Simulation summary

HSE06 on r2SCAN geometries gives an In atom (bonded to 6 O; 2.66 Å from the defect) at interstitial H (charge -1; as a hydroxyl; nearest metals Ga at 2.4 Å, In at 2.5 Å, Zn at 2.6 Å, In at 2.7 Å and Zn at 2.7 Å) in melt-quenched amorphous InGaZnO4 (quench rate 270 K/ps) (remark: such values missed their lab check, which had only other elements; a learned potential made the glass; it may ionize in a larger cell; metals trap two of the electrons, and in HSE06 such forms are almost never as stable as charge +1; includes a lasting rearrangement of the glass; the sign means little, as η is near 1) a ¹¹⁵In nuclear quadrupole coupling constant (C_Q) of -182 MHz.
LAK on r2SCAN geometries gives an In atom (bonded to 6 O; 3.73 Å from the defect) at an O vacancy holding one H (charge +1; as H on metal; the missing O was bonded to 4 In; nearest metals In at 2.1 Å, In at 2.2 Å, In at 2.3 Å, In at 2.6 Å and In at 3.5 Å) in In-Ga-Zn oxide (amorphous, 10:1:1 metal atomic ratio) (remark: such values missed their lab check, which had only other elements; a learned potential made the glass) a ¹¹⁵In nuclear quadrupole coupling constant (C_Q) of 152 MHz.
r²SCAN predicts that an In atom (bonded to 5 O; 2.83 Å from the defect) at interstitial H (charge -1; as H on metal; nearest metals In at 1.8 Å, In at 2.0 Å, In at 2.8 Å, In at 3.2 Å and In at 3.3 Å) in a-In2O3 (remark: such values missed their lab check, which had only other elements; a learned potential made the glass; usually not the lowest form at this charge) has a ¹¹⁵In nuclear quadrupole coupling constant (C_Q) of -101 MHz and an asymmetry ηQ of the quadrupole coupling tensor of 0.83.
HSE06 on r2SCAN geometries predicts that an In atom (bonded to 6 O; 3.32 Å from the defect) at interstitial H (charge -1; as H on metal; nearest metals In at 1.8 Å, In at 2.1 Å, Zn at 2.6 Å, Ga at 3.1 Å and In at 3.2 Å) in In-Ga-Zn oxide (amorphous, 3:1:2 metal atomic ratio) (remark: such values missed their lab check, which had only other elements; a learned potential made the glass; usually not the lowest form at this charge) has a ¹¹⁵In nuclear quadrupole coupling constant (C_Q) of 203 MHz.
r²SCAN predicts that an In atom (bonded to 5 O; 2.74 Å from the defect) at interstitial H (charge +1; as a hydroxyl; nearest metals In at 2.6 Å, Ga at 2.6 Å, In at 2.7 Å, Ga at 2.8 Å and In at 2.8 Å) in In-Ga-Zn oxide (amorphous, 2:1:1 metal atomic ratio) (remark: such values missed their lab check, which had only other elements; a learned potential made the glass; the sign means little, as η is near 1) has a ¹¹⁵In nuclear quadrupole coupling constant (C_Q) of -226 MHz and an asymmetry ηQ of the quadrupole coupling tensor of 0.92.
HSE06 on r2SCAN geometries predicts that an In atom (bonded to 6 O; 2.93 Å from the defect) at interstitial H (charge +1; as a hydroxyl; nearest metals In at 2.4 Å, Ga at 2.6 Å, In at 2.7 Å, In at 2.9 Å and Ga at 3.2 Å) in amorphous In-Ga oxide (In:Ga = 3:1) (remark: such values missed their lab check, which had only other elements; a learned potential made the glass) has a ¹¹⁵In nuclear quadrupole coupling constant (C_Q) of 292 MHz.
LAK on r2SCAN geometries gives an In atom (bonded to 6 O; 3.69 Å from the defect) at an O vacancy holding one H (charge -1; as H on metal; the missing O was bonded to 3 In; nearest metals In at 1.5 Å, In at 2.1 Å, In at 2.4 Å, Zn at 2.4 Å and In at 3.6 Å) in indium zinc oxide (amorphous, 2 In per 1 Zn) (remark: such values missed their lab check, which had only other elements; a learned potential made the glass; it may ionize in a larger cell; metals trap two of the electrons, and in HSE06 such forms are almost never as stable as charge +1; includes a lasting rearrangement of the glass) a ¹¹⁵In nuclear quadrupole coupling constant (C_Q) of 196 MHz.
r²SCAN predicts that an In atom (bonded to 6 O; 3.76 Å from the defect) at interstitial H (charge -1; as a hydroxyl; nearest metals Zn at 2.1 Å, In at 2.5 Å, In at 2.5 Å, In at 2.6 Å and In at 3.2 Å) in indium zinc oxide (amorphous, 5 In per 1 Zn) (remark: such values missed their lab check, which had only other elements; a learned potential made the glass; it may ionize in a larger cell; metals trap two of the electrons, and in HSE06 such forms are almost never as stable as charge +1) has a ¹¹⁵In nuclear quadrupole coupling constant (C_Q) of -189 MHz and an asymmetry ηQ of the quadrupole coupling tensor of 0.36.